At the r²SCAN+rVV10 shifted to the HSE06 gap level, CsLa2CuSe3S (Cmcm, #63) shows a theoretical optical absorption onset relative to Eg of 1.03 eV, a direct optical absorption onset E_onset at 10 μm⁻¹ of 3.25 eV, an absorption coefficient at 589 nm from direct transitions of 0.33 per μm and a photovoltaic efficiency limit of a 0.5 μm film from direct optical transitions of 9.4 %.

According to r2SCAN, Gd5Sn3O (I4/mcm, #140) has a mean net atomic charge of Gd from Bader analysis of 1.39 e, a mean net atomic charge of Sn from Bader analysis of -1.84 e and a mean net atomic charge of O from Bader analysis of -1.42 e.

According to r²SCAN+rVV10, KRhTe2 (R-3m, #166) has a me* in the ab plane of 0.24 m0 and a me* along c of 0.43 m0.

At the r2SCAN level, Sc8Si3Te4S (R-3m, #166) shows a K0 of 75 GPa.

At the r²SCAN+rVV10 level, C6H14N2O2Si (P-1) shows an enthalpy of formation of -0.2 eV atom⁻¹.

According to r²SCAN+rVV10, Rb4SnSiSe6 (P1, #1) has an enthalpy of formation of -1.1 eV atom⁻¹.

According to r2SCAN, TiRu3P2 (Pmc2_1, #26) has a Ti 3d electron count per atom (filled states) of 2.9, an occupied Ti 3d band center relative to the Fermi level of -2.46 eV, a Ru 4d electron count per atom (filled states) of 7.2, an occupied Ru 4d band center relative to the Fermi level of -3.10 eV, a P 3p electron count per atom (filled states) of 3.4 and an occupied P 3p band center relative to the Fermi level of -5.62 eV.

At the r2SCAN level, Zr3Pd2CuAl3 (P-62m) shows a Vzz at the Zr nucleus of 4.19 ×10²¹ V/m², a η of the EFG at Zr of 0.59, an absolute value of the nuclear quadrupole coupling constant of zirconium of 17.8 MHz, a highest-frequency Zr NQR line of 5.04 MHz, a Vzz at the Pd nucleus of 7.64 ×10²¹ V/m² and a η of the EFG at Pd of 0.00.

According to r²SCAN+U+rVV10, Rb3Mn2I2Cl5 (I4/mmm) has an absolute value of the nuclear quadrupole coupling constant of iodine of 311 MHz and a highest-frequency I NQR line of 93.4 MHz.

At the r²SCAN shifted to the HSE06 gap level, Li3PdF6 (R-3, #148) shows a long-wavelength refractive index of 1.61, an electronic dielectric constant of 2.60, an index of refraction at 589 nm of 1.84, a birefringence Δn at long wavelengths of 0.001, a Δn at 589 nm of 0.134 and a direct optical absorption onset E_onset at 1 μm⁻¹ of 2.17 eV.

At the r²SCAN+rVV10 level, CsKUSe4 (Cmcm, #63) shows a band center ε_5f − E_VBM of occupied U states of -1.40 eV, a Se 4p electron count per atom (filled states) of 4.5 and a band center ε_4p − E_VBM of occupied Se states of -1.87 eV.

According to r2SCAN, YPd4Pt (C2/m, #12) has a volume-normalized absorption cross section of a small nanosphere in water (400–700 nm) of 17 μm²/μm³ and a volume-normalized absorption cross section of a small nanosphere in water (700–1350 nm) of 4.8 μm²/μm³.